Simulation summary

a Si dangling bond (backed by three Si) with added F near the interface of SiO2 on Si0.75Ge0.25(001) strained to Si (0.8 Å into the Si0.75Ge0.25 from interface 2) was studied in HSE06 (remark: one site in one model; the site was built around H, so may be tight; a lower structure may be missing; not checked against measurements), where its binding energy (positive if bound) relative to interstitial F 8.4 Å into the Si0.75Ge0.25 (Fermi level at the VBM of Si0.75Ge0.25) equals 2.47 eV, its binding energy (positive if bound) relative to interstitial F 8.4 Å into the Si0.75Ge0.25 (Fermi level at mid-gap of Si0.75Ge0.25) equals 2.93 eV and its binding energy (positive if bound) relative to interstitial F 8.4 Å into the Si0.75Ge0.25 (Fermi level at the CBM of Si0.75Ge0.25) equals 2.46 eV.